Simulation summary

According to GGA-PBE, parkerite-type Bi2Pd3Se2 has a shortest distance from Se to its first shell of neighbours of 2.483 Å and a longest distance from Se to its first shell of neighbours of 2.490 Å.
At the GGA-PBE level, Nb2Ta3Ru3 in R-3m (at 6 GPa) shows a volume of 16.4 Å³/atom.
According to PET-OMat-S (machine-learned potential), Sn2SiGe3 in Cm, no. 8 has a volume of 27.1 Å³/atom.
At the GGA-PBE level, Y4PS3 in Pm-3m, no. 221 shows a lattice constant a of 5.561 Å, a density of 4.661 g/cm³ and a mean distance to the nearest neighbour of 2.781 Å.